{"compound": "AgPd6Mo2", "space_group": "P-6m2", "method": "r²SCAN", "ε_2^inter(3 eV)": 16, "ε_2^inter(5 eV)": 7.4}
{"compound": "Ga3PtCa2", "space_group": "Cm", "method": "r²SCAN", "ε_2^inter(0.5 eV)": 34, "ε_2^inter(0.75 eV)": 48, "ε_2^inter(1 eV)": 34, "ε_2^inter(1.25 eV)": 32, "ε_2^inter(1.5 eV)": 21, "ε_2^inter(2 eV)": 19}
{"compound": "RhMoV2", "space_group": "P4/mmm", "method": "r²SCAN", "ε_2^inter(3 eV)": 24, "ε_2^inter(5 eV)": 11}
{"compound": "IrRhHf", "space_group": "P6_3/mmc", "method": "r²SCAN", "ε_2^inter(3 eV)": 21, "ε_2^inter(5 eV)": 16}
{"compound": "Ga2AuNi2", "space_group": "P4/mbm", "method": "r²SCAN", "ε_2^inter(0.5 eV)": 33, "ε_2^inter(0.75 eV)": 28, "ε_2^inter(1 eV)": 19, "ε_2^inter(1.25 eV)": 15, "ε_2^inter(1.5 eV)": 16, "ε_2^inter(2 eV)": 23}
{"compound": "Zn2NbZr3", "space_group": "P4/mmm", "method": "r²SCAN", "ε_2^inter(0.5 eV)": 57, "ε_2^inter(0.75 eV)": 38, "ε_2^inter(1 eV)": 34, "ε_2^inter(1.25 eV)": 28, "ε_2^inter(1.5 eV)": 24, "ε_2^inter(2 eV)": 19}
{"compound": "Zn3AgCu", "space_group": "Pnma", "method": "r²SCAN", "ε_2^inter(0.5 eV)": 32, "ε_2^inter(0.75 eV)": 9.8, "ε_2^inter(1 eV)": 5.6, "ε_2^inter(1.25 eV)": 15, "ε_2^inter(1.5 eV)": 29, "ε_2^inter(2 eV)": 20}
{"compound": "GaAg4Y5", "space_group": "P4/mmm", "method": "r²SCAN", "ε_2^inter(3 eV)": 7.7, "ε_2^inter(5 eV)": 4.9}
{"compound": "ZnRh3Y3", "space_group": "Cmcm", "method": "r²SCAN", "ε_2^inter(0.5 eV)": 51, "ε_2^inter(0.75 eV)": 41, "ε_2^inter(1 eV)": 32, "ε_2^inter(1.25 eV)": 25, "ε_2^inter(1.5 eV)": 22, "ε_2^inter(2 eV)": 19}
{"compound": "Sn4AlPd2", "space_group": "R-3m", "method": "r²SCAN", "ε_2^inter(3 eV)": 12, "ε_2^inter(5 eV)": 5.9}
{"compound": "Zn4Ca2Ba", "space_group": "Immm", "method": "r²SCAN", "ε_2^inter(0.5 eV)": 82, "ε_2^inter(0.75 eV)": 50, "ε_2^inter(1 eV)": 27, "ε_2^inter(1.25 eV)": 20, "ε_2^inter(1.5 eV)": 15, "ε_2^inter(2 eV)": 9.0}
{"compound": "L21 VFe2Si", "method": "r²SCAN", "ε_2^inter(3 eV)": 28, "ε_2^inter(5 eV)": 9.0}
{"compound": "NbSc3N4", "space_group": "Cmmm", "method": "r²SCAN", "ε_2^inter(3 eV)": 3.7, "ε_2^inter(5 eV)": 5.7}
{"compound": "Ga2SrSi2", "space_group": "P-3m1", "method": "r²SCAN", "ε_2^inter(0.5 eV)": 6.5, "ε_2^inter(0.75 eV)": 2.0, "ε_2^inter(1 eV)": 2.6, "ε_2^inter(1.25 eV)": 11, "ε_2^inter(1.5 eV)": 17, "ε_2^inter(2 eV)": 15}
{"compound": "Ta2ZrC3", "space_group": "Immm", "method": "r²SCAN", "ε_2^inter(3 eV)": 5.6, "ε_2^inter(5 eV)": 14}
{"compound": "Zn2AuPd2Sc", "space_group": "P-3m1", "method": "r²SCAN", "ε_2^inter(3 eV)": 11, "ε_2^inter(5 eV)": 7.7}